Simulation summary

According to DFT (r2SCAN), Ta substituting for Co at the coincidence interface of Si-terminated CoSi2(111) with N-terminated WC-type TaN(0001) (most stable site, one solute atom per 0.86 nm², matched at 7:12 surface cells, rotated by 10.9°, TaN strained by -2.2% and -2.2%) (remark: an idealized interface, with no sites tried inside the TaN; a lower structure may exist; the clean interface may be only metastable) has a smallest Ta-N spacing around the Ta solute of 2.00 Å, a smallest Ta-Si spacing around the Ta solute of 2.50 Å, a Ta solute charge from Bader analysis of 1.56 e and a Voronoi polyhedral volume of the Ta solute atom of 12.1 Å³.